Simulation summary

the gas-phase ion-pair formation e⁻ + Mo(NtBu)2Me → Mo(NtBu)Me⁻ + NtBu⁺ (rearranged) + e⁻
functional: B2GP-PLYP-D3(BJ)//ωB97X-D3(BJ)
remark: not checked against measurements; spin-contaminated
0 K thermochemical limit for the reaction: 10.49 eV

Si⁻ formation from gaseous Si(CF3) by electron attachment with loss of neutral CF3
functional: CCSD(T)//ωB97X-D3(BJ)
remark: not checked against measurements
0 K thermochemical limit for the reaction: 1.42 eV

gas-phase dissociative ionization e⁻ + B(OMe)3 → B(OMe)2 + OCH3⁺ (rearranged) + 2 e⁻
functional: B2GP-PLYP-D3(BJ)//ωB97X-D3(BJ)
remark: not checked against measurements
0 K thermochemical limit for the reaction: 12.89 eV

gas-phase ion-pair formation e⁻ + Rh(hfac)(C2H4)2 → Rh(C2H4)2⁺ + hfac⁻ + e⁻, hfac: hexafluoroacetylacetonato
functional: r²SCAN-D4//ωB97X-D3(BJ)
remark: not checked against measurements; a ground state's spin is unsure
0 K thermochemical limit for the reaction: 7.05 eV

the gas-phase dissociative electron attachment e⁻ + H3PO3 → HOPHO + OH⁻, parent molecule: phosphonic acid
functional: CCSD(T)//ωB97X-D3(BJ)
remark: not checked against measurements
0 K thermochemical limit for the reaction: 3.33 eV

gas-phase EI fragmentation TeOF + e⁻ → [TeO]⁺ + F + 2e⁻
functional: ωB97M-V//ωB97X-D3(BJ)
remark: not checked against measurements
0 K thermochemical limit for the reaction: 13.02 eV

the gas-phase dissociative electron attachment e⁻ + CH2FCl → CH2Cl + F⁻
functional: PBE0-D3(BJ)//ωB97X-D3(BJ)
remark: not checked against measurements
0 K thermochemical limit for the reaction: 1.34 eV

the gas-phase ion-pair formation e⁻ + GeMe3(vinyl) → GeMe3⁺ + C2H3⁻ + e⁻
functional: B2GP-PLYP-D3(BJ)//ωB97X-D3(BJ)
remark: not checked against measurements
0 K thermochemical limit for the reaction: 9.45 eV

the gas-phase dissociative electron attachment e⁻ + GeMe3(OSiMe3) → GeMe3 + OSiMe3⁻
functional: r²SCAN-D4//ωB97X-D3(BJ)
remark: not checked against measurements
0 K thermochemical limit for the reaction: 1.77 eV

the gas-phase dissociative electron attachment e⁻ + AlMeBr2 → AlBr2⁻ + CH3
functional: CCSD(T)//ωB97X-D3(BJ)
remark: not checked against measurements
0 K thermochemical limit for the reaction: 1.01 eV

the gas-phase dissociative electron attachment e⁻ + MgH(NH2) → MgH⁻ + NH2
functional: B2GP-PLYP-D3(BJ)//ωB97X-D3(BJ)
remark: not checked against measurements
0 K thermochemical limit for the reaction: 2.88 eV

electron-attachment-induced cleavage of vapor-phase SbOF2 into neutral SbOF and the atomic fluorine anion
functional: PBE0-D3(BJ)//ωB97X-D3(BJ)
remark: not checked against measurements
0 K thermochemical limit for the reaction: -0.17 eV

the gas-phase dissociative electron attachment e⁻ + AlBrI → AlI⁻ + Br
functional: B2GP-PLYP-D3(BJ)//ωB97X-D3(BJ)
remark: not checked against measurements
0 K thermochemical limit for the reaction: 2.00 eV

Mn(OH)(CO)2⁻ + CO channel of dissociative attachment to Mn(OH)(CO)3 in the gas phase
functional: ωB97M-V//ωB97X-D3(BJ)
remark: not checked against measurements; the double hybrid and the other functionals disagree; a ground state's spin is unsure; spin-contaminated
0 K thermochemical limit for the reaction: -0.31 eV

gas-phase dissociative ionization e⁻ + InMe → In⁺ + CH3 + 2 e⁻
functional: PBE0-D3(BJ)//ωB97X-D3(BJ)
remark: not checked against measurements
0 K thermochemical limit for the reaction: 7.97 eV

dissociative electron capture by gaseous CHF2CHF2 to give CHF2⁻ and CHF2, parent molecule: 1,1,2,2-tetrafluoroethane
functional: r²SCAN-D4//ωB97X-D3(BJ)
remark: not checked against measurements
0 K thermochemical limit for the reaction: 3.16 eV